Calculated properties

compound, space group, case, theory, result
Bi4Te3S3, R3m, -, "AMSET without the carriers' screening of phonons (r2SCAN's bands fitted to HSE06's, with spin-orbit coupling)", "AMSET hole drift mobility at T = 600 K 12 cm² V⁻¹ s⁻¹; (S²σ)_max for hole doping (AMSET, T = 600 K) 2.0 μW/(cm K²); S (AMSET, p = 10¹⁹ cm⁻³, T = 600 K) 35 μV/K; dimensionless figure of merit at 600 K, optimized over hole concentration, for an assumed phonon thermal conductivity 0.10; second-best-axis μp at 600 K computed with AMSET 16 cm² V⁻¹ s⁻¹; polar optical phonon scattering rate of holes in the pure crystal at 600 K 181.4 per ps"
Y2Se2S, "Immm, #71", -, "AMSET without the carriers' screening of phonons (r2SCAN's bands fitted to HSE06's, with spin-orbit coupling)", "AMSET hole drift mobility at T = 600 K 13 cm² V⁻¹ s⁻¹; (S²σ)_max for hole doping (AMSET, T = 600 K) 2.8 μW/(cm K²); S (AMSET, p = 10¹⁹ cm⁻³, T = 600 K) 295 μV/K; dimensionless figure of merit at 600 K, optimized over hole concentration, for an assumed phonon thermal conductivity 0.14; second-best-axis μp at 600 K computed with AMSET 11 cm² V⁻¹ s⁻¹; polar optical phonon scattering rate of holes in the pure crystal at 600 K 244.7 per ps"
cubic antiperovskite Ca3SbN, -, -, "AMSET without the carriers' screening of phonons (r2SCAN's bands fitted to HSE06's, with spin-orbit coupling)", "AMSET hole drift mobility at T = 600 K 51 cm² V⁻¹ s⁻¹; (S²σ)_max for hole doping (AMSET, T = 600 K) 5.7 μW/(cm K²); S (AMSET, p = 10¹⁹ cm⁻³, T = 600 K) 249 μV/K; dimensionless figure of merit at 600 K, optimized over hole concentration, for an assumed phonon thermal conductivity 0.27; second-best-axis μp at 600 K computed with AMSET 51 cm² V⁻¹ s⁻¹; polar optical phonon scattering rate of holes in the pure crystal at 600 K 117.9 per ps"
CuGa3P2Se2, "P-4m2, #115", "temperature: 600, bands: hse06, carriers: holes, doping: 19", "AMSET without the carriers' screening of phonons (r2SCAN's bands fitted to HSE06's, without spin-orbit coupling)", AMSET hole drift mobility at T = 600 K 30 cm² V⁻¹ s⁻¹; second-best-axis μp at 600 K computed with AMSET 37 cm² V⁻¹ s⁻¹; polar optical phonon (POP) fraction of intrinsic hole scattering at 600 K 92 %; polar optical phonon scattering rate of holes in the pure crystal at 600 K 71.4 per ps; hole mobility at p = 10¹⁹ cm⁻³ and 600 K (AMSET) 21 cm² V⁻¹ s⁻¹; AMSET-predicted p-type electrical conductivity at a carrier density of 10¹⁹ cm⁻³ and T = 600 K 33 S/cm
Sc2TeS2, "Immm, #71", -, "AMSET without the carriers' screening of phonons (r2SCAN's bands fitted to HSE06's, with spin-orbit coupling)", "AMSET hole drift mobility at T = 600 K 46 cm² V⁻¹ s⁻¹; (S²σ)_max for hole doping (AMSET, T = 600 K) 5.4 μW/(cm K²); S (AMSET, p = 10¹⁹ cm⁻³, T = 600 K) 249 μV/K; dimensionless figure of merit at 600 K, optimized over hole concentration, for an assumed phonon thermal conductivity 0.25; second-best-axis μp at 600 K computed with AMSET 27 cm² V⁻¹ s⁻¹; polar optical phonon scattering rate of holes in the pure crystal at 600 K 113.2 per ps"
Ag2InGaO4, P-3m1, -, "AMSET without the carriers' screening of phonons (r2SCAN's bands fitted to HSE06's, with spin-orbit coupling)", "AMSET hole drift mobility at T = 600 K 3 cm² V⁻¹ s⁻¹; (S²σ)_max for hole doping (AMSET, T = 600 K) 16.9 μW/(cm K²); S (AMSET, p = 10¹⁹ cm⁻³, T = 600 K) 603 μV/K; dimensionless figure of merit at 600 K, optimized over hole concentration, for an assumed phonon thermal conductivity 0.74; second-best-axis μp at 600 K computed with AMSET 4 cm² V⁻¹ s⁻¹; polar optical phonon scattering rate of holes in the pure crystal at 600 K 239.5 per ps"
Rb2Sn2S3, "P21/c, #14", "temperature: 600, bands: hse06, carriers: holes, doping: 19", "AMSET without the carriers' screening of phonons (r2SCAN's bands fitted to HSE06's, with spin-orbit coupling)", AMSET hole drift mobility at T = 600 K 0.0 cm² V⁻¹ s⁻¹; second-best-axis μp at 600 K computed with AMSET 0.0 cm² V⁻¹ s⁻¹; polar optical phonon (POP) fraction of intrinsic hole scattering at 600 K 94 %; polar optical phonon scattering rate of holes in the pure crystal at 600 K 1056.8 per ps; hole mobility at p = 10¹⁹ cm⁻³ and 600 K (AMSET) 0.0 cm² V⁻¹ s⁻¹; AMSET-predicted p-type electrical conductivity at a carrier density of 10¹⁹ cm⁻³ and T = 600 K 1 S/cm
Al2TeSe4, I4/m, -, "AMSET without the carriers' screening of phonons (r2SCAN's bands fitted to HSE06's, with spin-orbit coupling)", "AMSET hole drift mobility at T = 600 K 4 cm² V⁻¹ s⁻¹; (S²σ)_max for hole doping (AMSET, T = 600 K) 4.7 μW/(cm K²); S (AMSET, p = 10¹⁹ cm⁻³, T = 600 K) 450 μV/K; dimensionless figure of merit at 600 K, optimized over hole concentration, for an assumed phonon thermal conductivity 0.25; second-best-axis μp at 600 K computed with AMSET 4 cm² V⁻¹ s⁻¹; polar optical phonon scattering rate of holes in the pure crystal at 600 K 332.4 per ps"
Al2SiTe, "I-42d, #122", -, "AMSET without the carriers' screening of phonons (r2SCAN's bands fitted to HSE06's, with spin-orbit coupling)", "AMSET hole drift mobility at T = 600 K 61 cm² V⁻¹ s⁻¹; (S²σ)_max for hole doping (AMSET, T = 600 K) 32.1 μW/(cm K²); S (AMSET, p = 10¹⁹ cm⁻³, T = 600 K) 387 μV/K; dimensionless figure of merit at 600 K, optimized over hole concentration, for an assumed phonon thermal conductivity 0.87; second-best-axis μp at 600 K computed with AMSET 66 cm² V⁻¹ s⁻¹; polar optical phonon scattering rate of holes in the pure crystal at 600 K 45.3 per ps"
Ca3SnSe4, "R-3m, #166", "temperature: 600, bands: hse06, carriers: holes, doping: 19", "AMSET without the carriers' screening of phonons (r2SCAN's bands fitted to HSE06's, with spin-orbit coupling)", AMSET hole drift mobility at T = 600 K 3 cm² V⁻¹ s⁻¹; second-best-axis μp at 600 K computed with AMSET 2 cm² V⁻¹ s⁻¹; polar optical phonon (POP) fraction of intrinsic hole scattering at 600 K 99 %; polar optical phonon scattering rate of holes in the pure crystal at 600 K 543.2 per ps; hole mobility at p = 10¹⁹ cm⁻³ and 600 K (AMSET) 3 cm² V⁻¹ s⁻¹; AMSET-predicted p-type electrical conductivity at a carrier density of 10¹⁹ cm⁻³ and T = 600 K 5 S/cm
CdIn2SiAs4, "I-42m, #121", -, "AMSET without the carriers' screening of phonons (r2SCAN's bands fitted to HSE06's, with spin-orbit coupling)", "AMSET hole drift mobility at T = 600 K 58 cm² V⁻¹ s⁻¹; (S²σ)_max for hole doping (AMSET, T = 600 K) 30.1 μW/(cm K²); S (AMSET, p = 10¹⁹ cm⁻³, T = 600 K) 392 μV/K; dimensionless figure of merit at 600 K, optimized over hole concentration, for an assumed phonon thermal conductivity 0.94; second-best-axis μp at 600 K computed with AMSET 55 cm² V⁻¹ s⁻¹; polar optical phonon scattering rate of holes in the pure crystal at 600 K 51.5 per ps"
InGaAsP, "R3m, #160", "temperature: 600, bands: hse06, carriers: holes, doping: 19", "AMSET without the carriers' screening of phonons (r2SCAN's bands fitted to HSE06's, without spin-orbit coupling)", AMSET hole drift mobility at T = 600 K 97 cm² V⁻¹ s⁻¹; second-best-axis μp at 600 K computed with AMSET 132 cm² V⁻¹ s⁻¹; polar optical phonon (POP) fraction of intrinsic hole scattering at 600 K 85 %; polar optical phonon scattering rate of holes in the pure crystal at 600 K 41.4 per ps; hole mobility at p = 10¹⁹ cm⁻³ and 600 K (AMSET) 67 cm² V⁻¹ s⁻¹; AMSET-predicted p-type electrical conductivity at a carrier density of 10¹⁹ cm⁻³ and T = 600 K 108 S/cm